ZrHfBr₄Cl₄ (P2) was studied in optB88-vdW (remark: doubtful), where its me* equals 5.24 mₑ.

Ga₂ScPO₇ (Cm) was studied in PBEsol, where its me* equals 0.47 mₑ.

Within PBE, Na₆AsPSe₈ (P4̄) is found to have a me* of 0.49 mₑ.

Within PBEsol, AgCs₃O (P6₃/mmc) is found to have a me* of 0.59 mₑ.

ZnCaRbCsBr₆ (F4̄3m) was studied in PBE+D3, where its me* equals 0.31 mₑ.

In₂GeSiO₇ (Cm) was studied in LDA, where its me* equals 0.30 mₑ.

Within PBE, CuLiClBr (P3m1) is found to have a me* of 0.31 mₑ.

Within r2SCAN, a sheet of Mo2S3Se (P2/m) (1 layer) is found to have a me* of 0.52 mₑ.

Within PBE, ZrCaO₃ (P3m1) is found to have a me* of 1.25 mₑ.

PtRbCsI₆ (F4̄3m) was studied in PBE, where its me* equals 0.44 mₑ.

GaAuO₃ (Cc) was studied in PBE+D3(BJ) (remark: doubtful), where its me* equals 1.67 mₑ.

Within LDA, ScSbSe₂Te (R3m) (remark: doubtful: the gap is so narrow that the bands may be inverted) is found to have a me* of 0.86 mₑ.

Within PBEsol, a 2D slab of Zr₂SnHfO₈ is found to have a me* of 0.39 mₑ.

Within PBEsol, Ca₂Br₃Cl (Pm) is found to have a me* of 0.71 mₑ.

Within RPBE, TiHfMgSrO₆ (Pmmm) is found to have a me* of 0.45 mₑ.

Within r2SCAN+D3(BJ), TiHf₄Se₁₀ (C2/m) is found to have a me* of 0.63 mₑ.

SnCd₄SiO₈ (F4̄3m) was studied in PBEsol, where its me* equals 0.19 mₑ.

Within PBE, Hf₄PbSrBa₂O₁₂ (I4/mmm) (remark: doubtful) is found to have a me* of 0.94 mₑ.

Within WC, AlInS₃ (R32) is found to have a me* of 0.13 mₑ.

Within PBE, Ga₂Te₂S (Cc) is found to have a me* of 0.18 mₑ.

Within WC, NbTaO₅ (P1̄) (remark: doubtful) is found to have a me* of 1.47 mₑ.

lanarkite (Pb₂SO₅) was studied in r2SCAN, where its me* equals 0.59 mₑ.

A 2D slab of InS (P6₃/mmc) (1 ML) was studied in rev-vdW-DF2, where its me* equals 0.24 mₑ.

Within GLLB-SC, Ga2TeSe (P63mc) is found to have a me* of 0.14 mₑ.

Co₂InNa₃O₆ (C2/m) was studied in LDA, where its me* equals 1.86 mₑ.

Sc₃B₂AlN₆ (Cm) was studied in PBEsol, where its me* equals 0.65 mₑ.

MgP₂O₆ (C2/m) was studied in PBEsol+U, where its me* equals 0.46 mₑ.

Within rev-vdW-DF2, a 2D slab of hexagonal MoTe₂ (number of layers: 3) is found to have a me* of 0.53 mₑ.

Al₆Y₃InSc₂N₁₂ (P31m) was studied in AM05, where its me* equals 0.28 mₑ.

Within PBE, Zr₃HfPb₄O₁₂ (I4mm) is found to have a me* of 0.31 mₑ.

Ta₂YLaO₈ (P2) was studied in LDA, where its me* equals 1.62 mₑ.

Within PBE, ScIn₂N₃ (Cmc2₁) is found to have a me* of 0.23 mₑ.